Computed values

Compound & Symmetry & System & Method & Result \\
\hline
MoN & Pnma & interstitial S, another low site, S takes a site of N and pushes that atom out, S next to 6 Mo and 6 N, host N displaced off the lattice sites, 0.06 Å from the nearest ideal N site & r2SCAN meta-GGA & S LVM energy (lowest of 3 modes, fixed host) 49 meV; S vibrational energy ħω (middle of three modes, frozen host lattice) 56 meV; highest vibrational mode energy ħω of S (host atoms fixed) 58 meV \\
Ta & P42/mnm & S migration by the interstitial mechanism, at the highest saddle for diffusion along [001], S next to 6 Ta, host Ta displaced off the lattice sites & r2SCAN meta-GGA & ħω of S (softer of two modes perpendicular to the path, fixed host) 41 meV; higher vibrational energy ħω of S perpendicular to the migration path (host atoms fixed) 70 meV \\